Calculated properties

When K3GeSe3 [C2/m] (ε_biax = -1.2% in the (010) plane) is calculated with PBEsol, the energy difference ΔE with respect to the unstrained lattice is 1.222 meV per atom and the average in-plane normal stress (+ tensile, − compressive) is -0.541 GPa.

When indium aluminum phosphide (InAl2P3) [Imm2] (ε_biax = -1.2% in the (001) plane) is calculated with PBEsol, the energy difference ΔE with respect to the unstrained lattice is 2.342 meV per atom and the average in-plane normal stress (+ tensile, − compressive) is -1.413 GPa.

When Cs2SeI4 [I4/mmm] (-2.4% biaxial strain in the (001) plane) is calculated with CHGNet 0.3.0+D3(BJ) (machine-learned potential), the energy difference ΔE with respect to the unstrained lattice is 1.533 meV per atom and the average in-plane normal stress (+ tensile, − compressive) is -0.226 GPa.

We ran r2SCAN+rVV10 on h-BN [P63/mmc] (+2.4% uniaxial strain along [1-100]) and found that its energy difference ΔE with respect to the unstrained lattice is 13.36 meV per atom and its uniaxial stress (tension positive) is 20.47 GPa.

When alpha-SnS (ε_biax = -3% in the (001) plane) is calculated with PBEsol, the energy difference ΔE with respect to the unstrained lattice is 7.821 meV per atom and the average in-plane normal stress (+ tensile, − compressive) is -1.778 GPa.

We ran optPBE-vdW on lithium niobite (NbLiO2) (+3% axial strain along [11-20] at fixed cross-section) and found that its energy difference ΔE with respect to the unstrained lattice is 10.11 meV per atom and its uniaxial stress (tension positive) is 11.20 GPa.

When InAsS [P2_1/m] (+2.4% axial strain along [100] at fixed cross-section) is calculated with LDA, the energy difference ΔE with respect to the unstrained lattice is 3.361 meV per atom and the uniaxial stress (tension positive) is 2.018 GPa.

We ran MS1 on geikielite (TiMgO3) (uniaxial strain ε = -1.5% along [0001]) and found that its energy difference ΔE with respect to the unstrained lattice is 1.648 meV per atom and its uniaxial stress (tension positive) is -3.700 GPa.

We ran PBEsol on Rb4SSe [P4/mmm] (ε_biax = +1% in the (001) plane) and found that its energy difference ΔE with respect to the unstrained lattice is 0.715 meV per atom and its average in-plane normal stress (+ tensile, − compressive) is 0.314 GPa.

We ran PET-OMat-S (machine-learned potential) on intermetallic Ni3InSn2 [P6/mmm] (ε_biax = +1.5% in the (0001) plane) and found that its energy difference ΔE with respect to the unstrained lattice is 5.034 meV per atom and its average in-plane normal stress (+ tensile, − compressive) is 2.912 GPa.

We ran PBEsol on AuAg3TeSe [R3] ((0001) plane strained biaxially by +1.6%, remaining dimensions unchanged) and found that its energy difference ΔE with respect to the unstrained lattice is 3.873 meV per atom and its average in-plane normal stress (+ tensile, − compressive) is 1.613 GPa.

We ran PET-OMAD-S (machine-learned potential) on intermetallic Pt3Au2 [P-3m1] (ε_biax = +3% in the (11-20) plane) and found that its energy difference ΔE with respect to the unstrained lattice is 27.04 meV per atom and its average in-plane normal stress (+ tensile, − compressive) is 9.256 GPa.